First-principles data

Crystal	System	Functional	Shortest bond from adsorbate O to surface Ag [Å]	Largest change in O-H bond length on adsorption [Å]
enol acetylacetone adsorbed on clean Ag(111)	molecularly adsorbed at 0.87 per nm²	r2SCAN+rVV10	2.70	-0.010